Formula, Space group, Case, Method, Substitution energy [eV]
La2Ni4AgGe3, "C222, no. 21", "arsenic replacing germanium (4-fold site), sublattice concentration 1/9", PET-OMAD-S (machine-learned potential), -0.39
Li2NbO3, "C2/m, no. 12", "magnesium replacing lithium (site 3 of 3), sublattice concentration 1/12", PET-OMat-S (machine-learned potential), -0.07